Relaxed structures from a DFT study of interstitial H near the interface of amorphous SiO2 on β-Ga2O3(010)

They can include metastable forms and reference structures, such as a clean host or a free molecule. Learned potentials proposed many of the starting structures, and made any amorphous part.

A periodic cell (Ga64HO176Si40, net moment 1 μB), relaxed in r2SCAN:
281
Lattice="12.2476 0 0 -2.7362 11.2917 0 0 0 24.9266" pbc="T T T"
O 1.162 3.129 0.023
O 10.01 2.756 0.333
O 8.762 5.104 0.381
O 7.872 10.537 0.539
Ga 0.176 4.516 0.565
Ga 6.719 5.237 0.575
Ga 4.083 0.9 0.671
Ga 9.649 6.75 0.729
O 6.13 1.33 0.788
O 5.402 4.106 0.777
O 4.77 7.116 0.839
O 3.903 9.641 0.763
Ga 2.785 6.347 0.939
O 8.36 8.073 0.865
O 2.152 0.662 0.993
O 0.856 6.096 1.01
O 0.441 8.819 0.992
Ga 5.499 10.351 1.012
Ga -2.265 11.248 1.024
O -0.794 4.124 2.145
Ga 4.426 3.878 2.235
O -1.582 6.857 2.218
Ga 2.843 9.509 2.207
O -2.244 9.818 2.236
O -0.052 1.238 2.298
O 3.762 2.149 2.311
O 6.99 5.965 2.325
Ga 0.387 7.472 2.253
O 1.764 10.97 2.341
Ga 7.068 1.564 2.382
O 7.837 3.244 2.354
Ga 9.713 3.423 2.42
O 3.122 5.163 2.403
Ga 5.686 7.275 2.435
O 2.405 7.679 2.418
O 6.336 9.028 2.374
O 8.344 0.224 2.492
Ga 1.871 1.775 2.452
Ga 8.261 9.156 2.562
Ga 0.253 4.341 3.715
Ga -1.082 9.96 3.73
Ga 11.222 0.938 3.804
O 1.501 2.999 3.813
O 5.39 4.028 3.841
Ga 7.211 4.596 3.768
O 9.214 4.833 3.79
Ga 9.801 6.595 3.834
O 0.06 8.548 3.82
O 3.929 9.66 3.812
O 2.259 0.435 3.884
Ga 4.292 0.698 3.873
O 6.099 1.344 3.909
O 9.98 2.276 3.854
O 0.839 6.08 3.869
Ga 2.859 6.354 3.899
O 4.723 6.961 3.929
O 8.533 7.927 3.92
Ga 5.747 10.262 3.947
O 7.808 10.496 3.917
Ga 1.779 1.749 5.338
O 7.724 3.225 5.35
O -0.714 4.069 5.269
Ga 2.959 9.406 5.347
O -2.063 9.736 5.318
O -0.05 1.13 5.356
Ga 7.105 1.481 5.434
O 3.754 2.014 5.355
Ga 9.698 3.475 5.364
Ga 4.38 3.787 5.381
O 3.135 5.141 5.398
O 7.003 5.736 5.35
O -1.475 6.77 5.371
Ga 5.762 7.084 5.443
Ga 0.371 7.37 5.369
O 2.353 7.641 5.392
O 6.316 8.88 5.391
Ga 8.333 9.149 5.43
O 1.723 10.766 5.391
O 8.31 0.102 5.46
O 9.947 2.217 6.815
O 1.546 2.913 6.824
Ga 0.312 4.268 6.783
O 9.212 4.746 6.831
O 2.282 0.383 6.892
Ga 4.252 0.631 6.919
Ga 11.19 0.885 6.87
O 6.064 1.222 6.928
Ga 7.203 4.512 6.859
O 0.888 6.021 6.89
Ga 2.906 6.285 6.936
Ga 9.752 6.526 6.887
O 8.546 7.91 6.87
O 0.131 8.507 6.924
O 3.933 9.579 6.912
Ga -1.06 9.893 6.864
Ga 5.783 10.145 6.918
O 7.823 10.426 6.9
O 5.356 3.938 6.95
O 4.767 6.873 6.966
Ga 1.774 1.706 8.287
O 7.724 3.099 8.326
Ga 9.734 3.345 8.321
O -0.681 3.962 8.295
O 8.296 0.056 8.426
O -0.023 1.007 8.39
O 3.128 5.089 8.445
O 7.091 5.693 8.385
O -1.495 6.652 8.424
Ga 0.352 7.256 8.442
O 2.339 7.596 8.42
O 6.312 8.837 8.409
Ga 8.323 9.1 8.372
O -2.067 9.643 8.396
Ga 7.038 1.384 8.476
O 3.75 1.995 8.463
Ga 5.817 7.021 8.497
Ga 2.933 9.361 8.453
O 1.706 10.737 8.484
Ga 4.427 3.79 8.585
O 10.077 2.102 9.83
O 1.442 2.773 9.813
Ga 0.275 4.184 9.829
O 9.319 4.574 9.755
O 8.509 7.806 9.78
Ga 11.26 0.754 9.948
Ga 7.356 4.369 9.871
O 0.882 5.903 9.927
Ga 9.714 6.397 9.92
Ga 5.779 10.147 9.87
O 7.806 10.368 9.887
O 2.26 0.191 9.977
Ga 4.192 0.688 9.97
O 6.013 1.203 10.004
Ga 2.88 6.304 9.953
O 4.773 6.903 9.985
O -0.06 8.236 10.042
O 3.921 9.621 9.98
Ga -1.085 9.709 9.953
O 5.505 4.12 10.061
O 7.851 3.106 11.232
Ga 1.759 1.633 11.264
Ga 9.725 3.205 11.303
O 3.475 5.081 11.337
Ga 5.302 5.76 11.342
O 2.377 7.553 11.326
Ga 8.118 8.755 11.323
O 3.605 1.858 11.406
O -0.643 3.812 11.419
O 7.235 5.725 11.372
O 9.902 9.576 11.401
O 8.166 0.122 11.492
Ga 6.992 1.553 11.547
O 6.294 9.149 11.512
O 0.055 0.821 11.608
Ga 3.05 9.21 11.585
O 9.852 6.152 11.721
Ga 0.584 7.156 11.66
O 1.6 10.373 11.847
Ga 3.46 3.513 12.146
O 1.654 3.152 12.54
Si 8.401 6.235 12.481
Si -2.257 10.762 12.506
Si 5.552 10.169 12.585
Si 0.307 4.121 12.768
O 0.604 5.671 12.769
O 8.128 7.765 12.85
O -0.049 8.478 12.76
O 9.815 2.308 12.89
O -0.717 11.056 12.899
O 5.918 1.524 12.973
O 4.141 9.563 12.987
Si 0.535 9.934 13.023
O 5.124 6.285 13.101
O 4.63 3.757 13.673
O 9.02 10.421 13.706
O 8.468 5.268 13.766
O 6.421 10.634 13.842
O -0.376 3.454 14.067
Si 5.738 2.53 14.171
Si 10.533 2.557 14.295
Si 4.577 5.392 14.279
O 7.095 3.232 14.603
O 1.042 9.988 14.567
Si 7.782 10.871 14.669
O 3.035 5.556 14.766
O 10.803 1.123 15.021
Si 8.293 4.243 14.992
O 9.612 3.402 15.313
O 5.04 1.804 15.408
O 5.546 5.395 15.541
O 1.336 7.499 15.626
Si 1.273 9.114 15.907
Si 2.403 6.34 16.05
O 7.701 9.946 15.977
O 7.003 7.416 16.335
O 7.952 5.002 16.369
Si 6.633 5.887 16.626
O 2.687 9.555 16.557
O 3.672 7.122 16.711
O 5.223 9.307 16.719
Si 6.783 8.925 16.825
Si 4.618 1.994 16.939
O 3.099 1.465 17.048
O 0.168 9.444 17.049
O 1.754 5.255 17.09
Si 3.846 8.658 17.225
O 4.712 3.553 17.382
O 5.552 1.145 17.952
O 6.117 5.6 18.138
O 0.839 1.843 18.332
O 10.544 1.932 18.323
O 7.145 8.952 18.386
Si 2.368 1.374 18.483
O 7.984 1.855 18.47
O 8.934 10.837 18.515
O -0.475 5.303 18.56
Si 1.14 5.445 18.597
Si 5.304 4.32 18.698
Si 0.032 9.66 18.652
O 3.722 8.563 18.842
Si 11.793 1.11 18.92
O 1.567 6.954 18.961
O -0.399 11.16 19.018
Si 6.517 1.688 19.135
Si 9.286 2.531 19.128
O 9.413 4.139 19.102
O -1.106 8.643 19.152
Si 7.951 9.879 19.398
O 3.148 2.334 19.512
O 6.14 3.22 19.548
O 1.38 9.428 19.516
Si 10.545 5.169 19.602
O 4.14 4.8 19.704
Si 2.374 8.16 19.659
O 1.637 4.438 19.778
O 9.777 6.559 19.824
Si 10.141 8.063 20.25
Si 3.026 3.758 20.284
O 6.969 10.776 20.319
O 6.445 0.687 20.387
O 8.802 8.93 20.375
O 11.698 1.118 20.556
O 9.313 2.084 20.697
O -1.032 4.741 21.036
Si 10.197 0.798 21.167
O 2.667 7.726 21.174
O -1.447 8.078 21.728
Si 5.741 0.34 21.812
O 4.251 0.948 21.811
O 3.249 3.427 21.85
O 3.172 10.056 22.093
Si 11.146 4.179 22.515
Si 2.912 8.532 22.558
O 10.059 0.539 22.709
Si 3.447 2.026 22.745
O -0.318 2.814 22.757
O 1.913 1.47 22.881
O 6.574 1.106 22.96
O 9.591 4.068 22.956
O 4.223 7.813 23.222
Si -1.811 8.508 23.225
O 8.892 9.062 23.391
O 1.611 8.377 23.511
O -0.425 5.14 23.701
Si 0.753 2.099 23.764
H -0.845 6.08 23.797
O -0.785 9.599 23.782
O 6.513 6.389 24.06
O 10.515 7.145 24.118
O 4.047 2.212 24.2
O 7.566 3.067 24.267
Si 5.377 7.512 24.285
O -0.13 0.885 24.429
Ga 10.227 0.951 24.44
Si 7.061 1.512 24.397
Si 9.008 3.739 24.409
O 6.271 8.947 24.374
O 1.51 10.784 24.435
Si 0.73 9.41 24.463
Si 7.872 9.119 24.62
O 8.392 0.599 24.791

A periodic cell (Ga64HO176Si40, net moment 1 μB), relaxed in r2SCAN:
281
Lattice="12.2476 0 0 -2.7362 11.2917 0 0 0 24.9266" pbc="T T T"
O 1.142 3.059 0.128
O 9.988 2.757 0.36
O 8.796 5.132 0.386
Ga 0.148 4.54 0.512
O 7.663 10.531 0.54
Ga 6.757 5.165 0.581
Ga 9.718 6.787 0.638
Ga 4.128 0.923 0.698
O 6.118 1.37 0.805
O 5.357 4.129 0.788
O 4.765 7.122 0.84
O 8.358 8.096 0.825
O 3.981 9.681 0.764
O 2.203 0.623 1.009
O 0.914 6.085 1.039
Ga 2.82 6.329 0.983
O 0.363 8.774 0.968
Ga 5.582 10.405 1.008
Ga -2.22 11.251 1.051
O -0.786 4.143 2.142
O -1.572 6.868 2.183
Ga 2.927 9.525 2.214
O -2.253 9.813 2.22
O -0.027 1.236 2.308
O 3.772 2.149 2.321
Ga 4.441 3.878 2.272
O 6.987 5.944 2.325
Ga 0.397 7.443 2.271
O 1.792 10.954 2.329
Ga 7.083 1.573 2.396
Ga 1.876 1.808 2.425
O 7.836 3.257 2.355
Ga 9.726 3.434 2.399
O 3.145 5.171 2.441
Ga 5.697 7.258 2.433
O 2.419 7.709 2.412
O 6.336 9.01 2.395
O 8.361 0.243 2.509
Ga 8.254 9.127 2.539
Ga 0.256 4.346 3.696
Ga -1.083 9.963 3.727
Ga 11.223 0.939 3.8
O 9.988 2.282 3.839
O 1.515 3.01 3.807
Ga 7.223 4.599 3.777
O 9.222 4.833 3.791
Ga 9.816 6.592 3.798
O 0.061 8.553 3.812
O 3.952 9.668 3.829
O 2.267 0.436 3.87
Ga 4.291 0.686 3.867
O 6.098 1.338 3.911
O 5.402 4.022 3.868
O 0.849 6.089 3.869
Ga 2.869 6.367 3.92
O 4.73 6.966 3.934
O 8.548 7.922 3.91
Ga 5.771 10.26 3.949
O 7.821 10.49 3.905
O -0.044 1.131 5.349
Ga 1.782 1.752 5.324
O -0.703 4.073 5.259
O -2.059 9.739 5.314
Ga 7.111 1.479 5.434
O 3.757 2.011 5.357
O 7.731 3.223 5.35
Ga 9.707 3.478 5.352
Ga 4.381 3.784 5.399
O 3.141 5.144 5.411
O 7.008 5.738 5.359
O -1.471 6.771 5.351
Ga 5.768 7.086 5.449
Ga 0.37 7.375 5.367
O 2.356 7.647 5.394
O 6.328 8.88 5.396
Ga 8.341 9.145 5.419
Ga 2.965 9.41 5.35
O 1.723 10.763 5.388
O 8.323 0.105 5.462
O 9.954 2.221 6.807
O 1.55 2.914 6.816
Ga 0.316 4.269 6.775
O 9.217 4.746 6.828
O 2.284 0.384 6.888
Ga 4.253 0.634 6.915
Ga 11.194 0.886 6.863
O 6.067 1.219 6.925
Ga 7.208 4.51 6.862
O 0.89 6.023 6.89
Ga 2.909 6.284 6.946
Ga 9.758 6.525 6.87
O 8.554 7.91 6.862
O 0.131 8.508 6.921
O 3.939 9.581 6.913
Ga -1.057 9.896 6.861
Ga 5.791 10.147 6.917
O 7.83 10.426 6.896
O 5.36 3.937 6.962
O 4.77 6.875 6.971
Ga 1.776 1.709 8.279
O 7.726 3.099 8.326
Ga 9.737 3.348 8.314
O -0.677 3.964 8.289
O 8.3 0.058 8.424
O -0.02 1.008 8.385
O 7.093 5.692 8.39
O -1.496 6.652 8.416
Ga 0.351 7.254 8.438
O 2.341 7.595 8.421
O 6.315 8.837 8.408
Ga 8.326 9.098 8.364
Ga 2.933 9.362 8.448
O -2.066 9.644 8.391
Ga 7.039 1.384 8.474
O 3.751 1.994 8.463
O 3.13 5.087 8.454
Ga 5.82 7.021 8.503
O 1.705 10.736 8.479
Ga 4.429 3.787 8.594
O 10.078 2.103 9.823
O 1.443 2.775 9.807
Ga 0.275 4.183 9.825
O 9.32 4.573 9.754
O 8.508 7.805 9.774
Ga 11.26 0.754 9.938
Ga 7.356 4.37 9.873
O 0.881 5.903 9.928
Ga 9.713 6.397 9.913
Ga -1.086 9.709 9.948
Ga 5.78 10.148 9.865
O 7.807 10.367 9.883
O 2.259 0.19 9.973
Ga 4.191 0.681 9.97
O 6.011 1.204 10.001
Ga 2.882 6.304 9.957
O 4.776 6.901 9.992
O -0.062 8.235 10.036
O 3.922 9.62 9.975
O 5.506 4.118 10.07
O 7.851 3.105 11.232
Ga 1.757 1.633 11.256
Ga 9.725 3.2 11.297
O 3.475 5.082 11.344
O 2.376 7.553 11.327
Ga 8.116 8.757 11.315
O 3.603 1.858 11.404
O -0.645 3.811 11.415
O 7.234 5.725 11.379
Ga 5.302 5.759 11.351
O 9.9 9.577 11.394
O 8.161 0.124 11.486
Ga 6.986 1.555 11.546
O 6.291 9.151 11.507
O 0.051 0.825 11.6
Ga 3.049 9.21 11.577
O 9.85 6.156 11.717
Ga 0.58 7.152 11.652
O 1.596 10.377 11.825
Ga 3.456 3.511 12.146
O 1.65 3.152 12.536
Si 8.403 6.241 12.482
Si -2.261 10.766 12.496
Si 5.547 10.172 12.578
O -0.053 8.482 12.744
Si 0.303 4.12 12.766
O 0.598 5.67 12.769
O 8.127 7.773 12.845
O 9.814 2.305 12.886
O -0.72 11.061 12.886
O 5.912 1.522 12.975
O 4.136 9.565 12.981
Si 0.53 9.938 13
O 5.118 6.274 13.115
O 4.616 3.747 13.684
O 9.017 10.428 13.7
O 8.47 5.285 13.777
O 6.416 10.642 13.833
O -0.38 3.453 14.065
Si 5.734 2.527 14.174
Si 10.529 2.556 14.294
Si 4.562 5.382 14.291
O 1.042 9.991 14.541
O 7.09 3.242 14.586
Si 7.776 10.871 14.66
O 3.016 5.541 14.77
O 10.794 1.122 15.023
Si 8.288 4.246 14.991
O 9.606 3.404 15.308
O 5.052 1.802 15.421
O 5.521 5.389 15.561
O 1.312 7.494 15.605
Si 1.251 9.11 15.878
Si 2.366 6.328 16.043
O 7.688 9.93 15.957
O 7.934 4.985 16.377
O 6.998 7.4 16.353
O 2.659 9.55 16.542
Si 6.62 5.872 16.64
O 3.629 7.107 16.718
O 5.192 9.281 16.652
Si 6.755 8.92 16.8
Si 4.621 1.982 16.951
O 0.138 9.445 17.009
O 3.103 1.446 17.056
O 1.699 5.253 17.084
Si 3.823 8.651 17.193
O 4.701 3.539 17.402
O 5.563 1.137 17.963
O 6.103 5.587 18.154
O 0.827 1.834 18.329
O 10.537 1.975 18.356
O 7.063 8.991 18.369
Si 2.352 1.357 18.482
O 7.984 1.882 18.506
O 8.884 10.851 18.496
O -0.499 5.31 18.622
Si 1.112 5.424 18.605
Si -0.017 9.642 18.611
Si 5.289 4.309 18.717
O 3.703 8.582 18.819
Si 11.773 1.117 18.926
O 1.577 6.921 18.983
O -0.438 11.138 19.003
O -1.157 8.614 19.078
Si 6.515 1.688 19.152
Si 9.282 2.554 19.184
O 9.411 4.16 19.208
Si 7.905 9.887 19.379
O 3.138 2.301 19.523
O 1.333 9.408 19.481
O 6.115 3.209 19.578
Si 2.353 8.168 19.617
O 4.121 4.782 19.723
Si 10.57 5.159 19.728
O 1.625 4.402 19.763
O 9.818 6.552 19.986
Si 3.007 3.729 20.287
Si 10.13 8.099 20.25
O 8.75 8.902 20.317
O 6.945 10.773 20.329
O 6.427 0.676 20.404
O 11.692 1.096 20.562
O 9.298 2.061 20.734
O -0.963 4.702 21.118
Si 10.195 0.783 21.188
O 2.667 7.784 21.156
O -1.424 8.327 21.69
Si 5.73 0.393 21.84
O 4.22 0.933 21.833
O 3.214 3.408 21.859
O 3.164 10.101 22.189
Si 3.003 8.56 22.514
Si 11.184 4.191 22.635
O 10.053 0.493 22.724
Si 3.415 2.019 22.767
O -0.351 2.745 22.813
O 1.897 1.45 22.942
O 9.584 4.006 22.94
O 6.546 1.196 22.965
O 4.185 7.751 23.237
Si -1.857 8.627 23.203
O 8.865 9.233 23.374
O 1.576 8.366 23.5
H 1.35 7.435 23.701
Si 0.728 2.073 23.827
O -0.472 5.092 23.816
O -0.811 9.729 23.773
O 6.474 6.288 24.049
O 10.463 7.284 24.045
O 4.055 2.201 24.206
O 7.541 3.15 24.318
Si 5.391 7.446 24.281
O 6.265 8.861 24.256
Ga 10.207 0.974 24.436
Si 7.041 1.589 24.41
Si 9.028 3.769 24.41
O -0.148 0.821 24.475
Si 0.61 9.527 24.544
O 1.562 10.763 24.458
Si 7.828 9.133 24.585
O 8.357 0.671 24.779

A periodic cell (Ga64HO176Si40, charge -1), relaxed in r2SCAN:
281
Lattice="12.2476 0 0 -2.7362 11.2917 0 0 0 24.9266" pbc="T T T"
O 1.339 3.188 0.182
O 8.797 5.111 0.393
Ga 9.867 6.728 0.389
O 9.938 2.72 0.508
O 7.686 10.479 0.5
Ga 4.122 0.802 0.646
Ga 6.802 5.053 0.606
Ga 0.235 4.545 0.654
O 4.591 6.997 0.712
O 6.134 1.311 0.821
O 5.307 4.141 0.786
O 8.443 8.042 0.783
O 0.363 8.753 0.804
O 3.987 9.634 0.836
Ga -2.04 11.022 0.805
O 1.091 6.129 0.91
O 2.254 0.657 0.977
Ga 5.603 10.345 0.977
Ga 2.852 6.481 1.146
O -1.494 6.802 2.027
Ga 0.372 7.522 2.144
O -0.712 4.119 2.217
O -2.21 9.777 2.249
O 0.032 1.098 2.265
Ga 4.429 3.828 2.28
O 6.93 5.907 2.319
Ga 2.937 9.572 2.265
O 1.752 10.93 2.342
Ga 7.108 1.53 2.394
Ga 1.836 1.746 2.403
O 3.766 2.12 2.393
O 7.823 3.235 2.384
Ga 9.753 3.398 2.398
O 3.171 5.186 2.443
Ga 5.65 7.216 2.366
O 6.354 8.931 2.379
O 8.39 0.198 2.492
O 2.399 7.76 2.465
Ga 8.315 9.066 2.472
Ga 11.268 0.877 3.733
Ga 9.882 6.562 3.671
Ga -1.088 9.954 3.716
Ga 4.277 0.715 3.844
O 10.027 2.241 3.829
O 1.536 2.966 3.821
Ga 0.295 4.306 3.766
Ga 7.225 4.573 3.766
O 9.246 4.814 3.751
O 0.047 8.518 3.761
O 2.282 0.41 3.898
O 6.114 1.3 3.907
O 5.397 4.002 3.88
O 0.887 6.052 3.87
O 4.71 6.952 3.903
O 8.597 7.866 3.862
O 3.979 9.658 3.857
Ga 5.812 10.22 3.927
O 7.833 10.427 3.883
Ga 2.86 6.328 3.967
O -0.046 1.094 5.33
Ga 1.78 1.718 5.316
O 7.747 3.192 5.347
Ga 9.72 3.432 5.338
O -0.7 4.044 5.298
O -1.453 6.729 5.278
Ga 0.372 7.36 5.315
O -2.048 9.704 5.314
Ga 7.129 1.441 5.421
O 3.769 1.989 5.394
Ga 4.395 3.754 5.412
O 3.149 5.112 5.435
O 7.006 5.706 5.35
Ga 5.765 7.056 5.415
O 2.36 7.632 5.406
O 6.344 8.838 5.384
Ga 8.361 9.096 5.366
Ga 2.971 9.4 5.358
O 1.729 10.747 5.378
O 8.348 0.073 5.451
Ga 11.195 0.851 6.836
O 9.957 2.191 6.811
O 1.55 2.883 6.819
Ga 0.326 4.243 6.802
O 9.225 4.72 6.814
Ga 9.78 6.496 6.803
O 8.573 7.878 6.831
O 2.289 0.357 6.898
Ga 4.26 0.618 6.892
O 6.081 1.196 6.917
Ga 7.221 4.488 6.853
O 0.901 5.996 6.897
O 0.131 8.476 6.891
O 3.951 9.558 6.918
Ga -1.051 9.872 6.85
Ga 5.808 10.117 6.897
O 7.837 10.389 6.885
O 5.373 3.918 6.976
Ga 2.911 6.27 6.955
O 4.775 6.851 6.954
Ga 1.774 1.681 8.274
O 7.734 3.081 8.329
Ga 9.739 3.327 8.307
O -0.677 3.943 8.307
Ga 8.336 9.068 8.328
O 8.307 0.035 8.413
O -0.024 0.985 8.37
O 7.096 5.671 8.388
O -1.496 6.63 8.375
Ga 0.349 7.234 8.41
O 2.342 7.579 8.424
O 6.32 8.81 8.399
Ga 2.934 9.348 8.444
O -2.058 9.622 8.384
Ga 7.049 1.364 8.463
O 3.753 1.984 8.469
O 3.137 5.071 8.462
Ga 5.818 6.996 8.492
O 1.711 10.725 8.472
Ga 4.437 3.771 8.603
O 9.323 4.559 9.749
O 10.078 2.084 9.824
O 1.441 2.751 9.806
Ga 0.279 4.163 9.836
O 8.51 7.789 9.752
Ga 5.779 10.124 9.846
Ga 4.192 0.684 9.949
Ga 11.26 0.734 9.922
Ga 7.358 4.361 9.871
O 0.88 5.884 9.934
Ga 9.716 6.383 9.877
Ga -1.079 9.693 9.938
O 7.81 10.345 9.876
O 2.267 0.175 9.974
O 6.014 1.196 9.992
Ga 2.885 6.286 9.96
O 4.78 6.878 9.993
O -0.063 8.212 10.013
O 3.92 9.6 9.973
O 5.512 4.104 10.082
O 7.854 3.101 11.233
Ga 1.766 1.619 11.256
Ga 9.726 3.185 11.293
O 3.474 5.055 11.346
O 2.375 7.533 11.329
Ga 8.114 8.76 11.28
O 3.609 1.85 11.411
O -0.644 3.795 11.424
Ga 5.296 5.745 11.37
O 7.228 5.715 11.397
O 9.903 9.569 11.382
O 8.15 0.12 11.465
Ga 6.981 1.554 11.538
O 6.283 9.143 11.494
O 0.054 0.815 11.588
Ga 0.575 7.127 11.634
Ga 3.045 9.193 11.575
O 9.853 6.162 11.69
O 1.593 10.35 11.835
Ga 3.461 3.497 12.178
O 1.65 3.133 12.546
Si 8.415 6.252 12.47
Si -2.264 10.757 12.484
Si 5.54 10.171 12.557
O -0.075 8.456 12.718
Si 0.305 4.104 12.773
O 0.603 5.654 12.771
O 8.132 7.786 12.819
O 9.81 2.304 12.89
O -0.723 11.042 12.881
O 5.917 1.55 12.975
O 4.135 9.561 12.972
Si 0.517 9.906 12.995
O 5.065 6.26 13.134
O 4.601 3.749 13.74
O 9.013 10.437 13.689
O 8.504 5.327 13.79
O 6.41 10.668 13.798
O -0.381 3.443 14.074
Si 5.747 2.542 14.187
Si 10.519 2.557 14.299
Si 4.542 5.393 14.347
O 1.009 9.943 14.54
O 7.086 3.304 14.567
Si 7.763 10.875 14.64
O 2.992 5.495 14.848
O 10.777 1.121 15.029
Si 8.294 4.283 14.995
O 9.599 3.415 15.306
O 5.124 1.789 15.447
O 5.536 5.505 15.592
O 1.257 7.45 15.619
Si 1.204 9.07 15.885
O 7.647 9.907 15.909
Si 2.289 6.279 16.105
O 7.938 5.001 16.389
O 5.109 9.133 16.448
O 2.612 9.509 16.542
O 7.093 7.43 16.579
Si 6.641 5.899 16.709
O 3.541 7.045 16.798
Si 6.674 8.966 16.787
Si 4.688 1.972 16.978
O 0.095 9.436 17.007
O 3.176 1.419 17.066
O 1.58 5.236 17.153
Si 3.779 8.605 17.179
O 4.733 3.537 17.409
O 5.667 1.164 17.98
O 0.845 1.889 18.242
O 6.113 5.567 18.206
O 6.74 9.362 18.329
O 10.581 2.302 18.426
O 8.72 11.073 18.414
Si 2.35 1.371 18.454
O 8.029 2.067 18.599
Si -0.013 9.664 18.614
Si 1.077 5.467 18.709
Si 5.266 4.305 18.754
O -0.535 5.446 18.834
O 3.725 8.615 18.807
Si 11.752 1.301 18.899
O 1.623 6.951 19.003
O -0.479 11.156 18.976
O -1.133 8.642 19.121
Si 6.565 1.731 19.212
Si 9.305 2.768 19.301
Si 7.774 10.082 19.305
O 1.364 9.457 19.439
O 3.113 2.313 19.51
O 9.383 4.375 19.452
Si 2.379 8.215 19.643
O 6.052 3.212 19.655
O 4.071 4.791 19.715
O 1.592 4.411 19.84
Si 10.565 5.355 19.98
O 8.629 8.938 19.998
Si 2.987 3.72 20.315
O 9.857 6.748 20.303
Si 10.07 8.333 20.297
O 6.493 0.679 20.421
O 6.963 10.916 20.415
O 11.742 1.23 20.535
O 9.354 2.185 20.809
Si 10.271 0.917 21.234
O 2.644 7.828 21.176
O -0.96 4.931 21.376
O -1.653 8.956 21.689
O 4.27 0.858 21.828
Si 5.797 0.325 21.856
O 3.264 3.349 21.862
O 3.341 10.051 22.177
Si 3.168 8.484 22.558
O 10.213 0.657 22.77
Si 3.471 1.949 22.771
Si 11.154 4.282 22.831
O -0.089 3.031 22.874
O 4.509 7.631 22.932
O 6.583 1.193 22.962
O 1.938 1.447 23.019
O 9.593 3.814 22.992
O 8.384 8.93 23.13
Si 10.054 8.829 23.209
H 0.129 9.088 23.155
O 10.357 7.332 23.721
O 2.226 8.193 23.846
Si 0.831 2.184 23.914
O 6.55 6.24 24.128
O 4.147 2.14 24.194
O -0.887 5.067 24.245
Si 5.418 7.347 24.213
Si 0.985 9.23 24.33
O -1.848 9.935 24.287
Si 7.051 1.546 24.425
O 7.533 3.124 24.396
O 1.605 10.693 24.406
Ga 10.263 0.948 24.529
Si 9.04 3.716 24.483
O 6.159 8.794 24.509
O -0.144 1.083 24.611
Si 7.769 9.043 24.587
O 8.381 0.628 24.762
